Task: estimate the ωB97M-V//ωB97X-D3(BJ) result for gaseous CoCp(CO)(OH2) (name: aqua(carbonyl)(cyclopentadienyl)cobalt) (remark: a ground state's spin is unsure).
Answer: spin multiplicity of the ground state 3

Task: estimate the ωB97M-V//ωB97X-D3(BJ) result for gaseous Rh(PF3)4.
Answer: ground-state spin multiplicity 2

Q: What does ωB97M-V//ωB97X-D3(BJ) give for gaseous CoCp(py)⁻ (anion of: (cyclopentadienyl)(pyridine)cobalt) (remark: spin-contaminated)?
A: The spin multiplicity of the ground state is 2.

Q: What does ωB97M-V//ωB97X-D3(BJ) give for gaseous Mo(CH3C(CH2)(CH3)N)((CH3)3CN)Cl2 (remark: a species has a lower, rearranged form)?
A: The ground-state spin multiplicity is 2.

Q: What does ωB97M-V//ωB97X-D3(BJ) give for gaseous RuBrF4?
A: The ground-state spin multiplicity is 4.

Task: estimate the ωB97M-V//ωB97X-D3(BJ) result for gaseous Rh(iPr-amd)(C2H4)⁺ (cation of: (N,N'-diisopropylacetamidinato)(ethylene)rhodium).
Answer: spin multiplicity of the ground state 2

Task: estimate the ωB97M-V//ωB97X-D3(BJ) result for gaseous MoO(CH3CH(CH3)O)Cl2.
Answer: ground-state spin multiplicity 2

Q: What does ωB97M-V//ωB97X-D3(BJ) give for gaseous VHEt3⁻ (anion of: triethylhydridovanadium)?
A: The spin multiplicity of the ground state is 3.